Calculated properties

Crystal & Case & Method & Remark & Solution energy (taking up bixbyite Lu2O3 and giving off monoclinic HfO2) [eV per Lu] \\
\hline
freestanding (001)-oriented HfO$_{2}$ thin film 6 cation layers thick, cut from the ferroelectric orthorhombic Pca2_1 phase & polar axis c, 1×2 cell, with 2 × (OH⁻ added on the positive face and H⁺ added on the negative face), doped with 2 Lu for Hf and 1 O vacancy per 52 Å² cell, dopants in the outermost cation layer at the polarization's negative face & r2SCAN+rVV10 & not checked against measurements & -0.275 \\